{"formula": "Cd(OH)F (cadmium hydroxide fluoride)", "sg": "Pmn2₁, no. 31", "xc": "r2SCAN", "high-frequency dielectric constant ε_∞": 2.89, "min ω_opt(Γ) [1/cm]": 64, "top of the phonon spectrum at Γ with the LO–TO correction applied [1/cm]": 3563, "average frequency of the IR-active modes [1/cm]": 178}
{"formula": "Nd₂SbTe₃", "sg": "P4₂/nmc, no. 137", "xc": "r2SCAN+rVV10, from the Fermi surface", "mean plasma frequency [eV]": 4.78}
{"formula": "YSCl", "sg": "Pnma, no. 62", "xc": "r2SCAN+D4", "formation energy [eV/atom]": -2.56}
{"formula": "Rb₁₂Zr₆AsF₃₃", "sg": "P1, no. 1", "xc": "r2SCAN", "calculated E_g^dir [eV]": 2.07}